Computed values

- Ga8As7P (F-43m): r²SCAN density ρ 5.15 g cm⁻³, decomposition energy (negative if stable) 3 meV per atom, cohesive energy per atom 3.35 eV/atom
- half-Heusler AuMgSn (F-43m): r²SCAN density ρ 8.47 g cm⁻³, decomposition energy (negative if stable) -61 meV per atom, cohesive energy per atom 3.25 eV/atom, D(EF) 0.33 per eV per atom
- Al₂Sc (P6₃/mmc): r²SCAN density ρ 3.05 g cm⁻³, decomposition energy (negative if stable) 6 meV per atom, cohesive energy per atom 4.26 eV/atom, D(EF) 0.56 per eV per atom; vs measured: Al2Sc (Fd-3m): density 3.017 g/cm³ (X-ray density)
- Al₂LiSc (Fm-3m): r2SCAN+rVV10 density ρ 2.49 g cm⁻³, decomposition energy (negative if stable) 147 meV per atom, cohesive energy per atom 3.58 eV/atom, D(EF) 0.29 per eV per atom